Simulation summary

Compound, Space group, Theory, Volume per atom [Å3/atom]
K2ThO3, C2/m, DFT (r2SCAN), 18.6